Formula  Space group  System  Functional  Remark  Result
monoclinic zirconium oxide  No. 14  Al–H defect pair (Al_Zr–H_i), charge +1, spin 1/2, about C1 symmetry, nucleus: O with 1 Al at 1.96 Å and 3 Zr at 2.14 to 2.34 Å, 2.7 Å from the atom with the most spin  hybrid DFT (HSE06)  a lower, rearranged state exists  isotropic ¹⁷O hyperfine coupling a -3.80 MHz; axial ¹⁷O hyperfine coupling b (A∥ = a + 2b) -4.68 MHz; quadrupole coupling eQVzz/h of ¹⁷O 1.11 MHz; field-gradient asymmetry η 0.84; net spin on the atom (in its Voronoi cell) 0.024 electrons; net s spin on the atom (in its PAW sphere) 0.001 electrons
β-gallia  No. 12  Se-on-O substitution (Se_O), charge +3, spin 1/2, on the O site with 3 Ga at a mean 1.91 Å, about C1 symmetry, nucleus: O with 1 Se at 1.78 Å and 2 Ga at 1.96 to 2.21 Å, 1.78 Å from the atom with the most spin  hybrid DFT (HSE06)  this charge is never the stable one  isotropic ¹⁷O hyperfine coupling a -10.7 MHz; axial ¹⁷O hyperfine coupling b (A∥ = a + 2b) -15.1 MHz; quadrupole coupling eQVzz/h of ¹⁷O -9.80 MHz; field-gradient asymmetry η 0.42; net spin on the atom (in its Voronoi cell) 0.074 electrons; net s spin on the atom (in its PAW sphere) 0.002 electrons
Si2N2O  Cmc21  B on Si's site next to O on N's site, charge +1, spin 1/2, about C1 symmetry, nucleus: O with 2 Si at 1.65 Å, part of the defect, 2.98 Å from the atom with the most spin  r²SCAN on HSE06 geometries  in a test radical the isotropic part was over 25% off the all-electron value  isotropic ¹⁷O hyperfine coupling a 0.77 MHz; axial ¹⁷O hyperfine coupling b (A∥ = a + 2b) -0.34 MHz
alpha-aluminium oxide  -  Be-on-Al substitution (Be_Al), charge 0, spin 1/2, about C1 symmetry, nucleus: O with 4 Al at 1.87 to 2.03 Å, 2.46 Å from the atom with the most spin  DD-PBE0 on HSE06 geometries  -  isotropic ¹⁷O hyperfine coupling a -21.2 MHz; axial ¹⁷O hyperfine coupling b (A∥ = a + 2b) -19.7 MHz; quadrupole coupling eQVzz/h of ¹⁷O -1.00 MHz; net spin on the atom (in its Voronoi cell) 0.110 electrons
HZO (HfZrO4)  No. 7  Ta–H defect pair (Ta_Hf–H_i), polar orthorhombic phase, Hf and Zr in alternate (001) planes, charge -1, spin 1/2, about C1 symmetry, nucleus: O with 1 Hf at 2.09 Å, 1 H at 2.10 Å, 2 Zr at 2.10 to 2.43 Å and 1 Ta at 2.20 Å, 2.2 Å from the atom with the most spin  DD-PBE0 on HSE06 geometries  -  isotropic ¹⁷O hyperfine coupling a 0.14 MHz; axial ¹⁷O hyperfine coupling b (A∥ = a + 2b) -4.12 MHz; quadrupole coupling eQVzz/h of ¹⁷O -1.54 MHz; net spin on the atom (in its Voronoi cell) 0.039 electrons
rutile germanium oxide  No. 136  Mn-on-Ge substitution (Mn_Ge), charge -1, spin 2, about D2h symmetry, nucleus: O with 3 Ge at 1.86 to 1.93 Å, 3.45 Å from the atom with the most spin, mean of 4 alike  DD-PBE0 on HSE06 geometries  -  isotropic ¹⁷O hyperfine coupling a -0.56 MHz; axial ¹⁷O hyperfine coupling b (A∥ = a + 2b) -0.26 MHz; quadrupole coupling eQVzz/h of ¹⁷O 7.93 MHz; net spin on the atom (in its Voronoi cell) 0.002 electrons
baddeleyite-type hafnium dioxide  -  C–Sc defect pair (C_O–Sc_Hf), charge +2, spin 1/2, on the O site with 3 Hf at a mean 2.08 Å, about C1 symmetry, nucleus: O with 1 C at 1.42 Å and 3 Hf at 2.20 to 2.56 Å, 1.42 Å from the atom with the most spin  r²SCAN on HSE06 geometries  in a test radical the isotropic part was over 25% off the all-electron value  isotropic ¹⁷O hyperfine coupling a -17.7 MHz; axial ¹⁷O hyperfine coupling b (A∥ = a + 2b) -13.0 MHz
bixbyite indium sesquioxide  No. 206  Zr–vacancy defect pair (Zr_In–Va_In), charge -1, spin 1/2, on the In site with 6 O at a mean 2.18 Å and the In site with 6 O at a mean 2.19 Å, about C1 symmetry, nucleus: O with 3 In at 2.16 to 2.30 Å, with the most spin  PBEsol on HSE06 geometries  this charge is never the stable one  isotropic ¹⁷O hyperfine coupling a -20.0 MHz; axial ¹⁷O hyperfine coupling b (A∥ = a + 2b) -87.6 MHz; quadrupole coupling eQVzz/h of ¹⁷O -8.06 MHz; net spin on the atom (in its Voronoi cell) 0.611 electrons
monoclinic InGaZnO4 (indium gallium zinc oxide)  P2/m  technetium replacing gallium, Ga and Zn ordered in rows, charge 0, spin 2, about Cs symmetry, nucleus: O with 2 Zn at 1.94 to 1.95 Å, 1 Ga at 2.02 Å and 1 Tc at 2.20 Å, 2.2 Å from the atom with the most spin  r²SCAN on HSE06 geometries  in a test radical the isotropic part was over 25% off the all-electron value  isotropic ¹⁷O hyperfine coupling a -26.2 MHz; axial ¹⁷O hyperfine coupling b (A∥ = a + 2b) -2.65 MHz
hafnon (hafnium orthosilicate)  -  F–La defect pair (F_O–La_Hf), charge -1, spin 1/2, about Cs symmetry, nucleus: O with 1 Si at 1.65 Å and 2 Hf at 2.08 to 2.27 Å, 1.65 Å from the atom with the most spin, mean of 2 alike  PBEsol on HSE06 geometries  this charge is never the stable one  isotropic ¹⁷O hyperfine coupling a -54.6 MHz; axial ¹⁷O hyperfine coupling b (A∥ = a + 2b) -7.46 MHz; quadrupole coupling eQVzz/h of ¹⁷O 2.84 MHz; net spin on the atom (in its Voronoi cell) 0.058 electrons
cubic yttrium(III) oxide  -  Ge–vacancy defect pair (Ge_Y–Va_O), charge 0, spin 1/2, on the Y site with 6 O at a mean 2.28 Å, about C1 symmetry, nucleus: O with 4 Y at 2.21 to 2.35 Å, 3.86 Å from the atom with the most spin  PBEsol on HSE06 geometries  this charge is never the stable one  isotropic ¹⁷O hyperfine coupling a -11.1 MHz; axial ¹⁷O hyperfine coupling b (A∥ = a + 2b) -2.72 MHz; net spin on the atom (in its Voronoi cell) 0.040 electrons
periclase (magnesia)  -  Al–Ti defect pair (Al_Mg–Ti_Mg), charge 0, spin 3/2, about C2v symmetry, nucleus: O with 5 Mg at 2.00 to 2.10 Å and 1 Ti at 2.23 Å, 2.23 Å from the atom with the most spin, mean of 2 alike, the higher in isotropic coupling's size of 2 such  r²SCAN on HSE06 geometries  in a test radical the isotropic part was over 25% off the all-electron value  isotropic ¹⁷O hyperfine coupling a -7.78 MHz; axial ¹⁷O hyperfine coupling b (A∥ = a + 2b) 1.11 MHz
α-quartz silicon dioxide  No. 154  Ga–Ga defect pair (Ga_Si–Ga_Si), charge -1, spin 1/2, about C1 symmetry, nucleus: O with 2 Ga at 1.90 to 1.92 Å, with the most spin  r²SCAN on HSE06 geometries  in a test radical the isotropic part was over 25% off the all-electron value  isotropic ¹⁷O hyperfine coupling a -103 MHz; axial ¹⁷O hyperfine coupling b (A∥ = a + 2b) -132 MHz
zircon (ZrSiO4)  -  H in an interstitial position (H_i), charge 0, spin 1/2, about C1 symmetry, nucleus: O with 1 Si at 1.61 Å and 2 Zr at 2.16 to 2.19 Å, 2.16 Å from the atom with the most spin  hybrid DFT (HSE06)  this charge is never the stable one  isotropic ¹⁷O hyperfine coupling a 5.62 MHz; axial ¹⁷O hyperfine coupling b (A∥ = a + 2b) -2.28 MHz; net spin on the atom (in its Voronoi cell) 0.043 electrons; net s spin on the atom (in its PAW sphere) -0.001 electrons; net p spin on the atom (in its PAW sphere) 0.003 electrons
anatase TiO2  I41/amd  Ni on Ti's site, charge -1, spin 1/2, about D2d symmetry, nucleus: O with 2 Ti at 1.86 to 1.93 Å and 1 Ni at 1.98 Å, 1.98 Å from the atom with the most spin, mean of 4 alike  PBEsol on HSE06 geometries  -  isotropic ¹⁷O hyperfine coupling a -43.6 MHz; axial ¹⁷O hyperfine coupling b (A∥ = a + 2b) -7.71 MHz; quadrupole coupling eQVzz/h of ¹⁷O -3.11 MHz; net spin on the atom (in its Voronoi cell) 0.049 electrons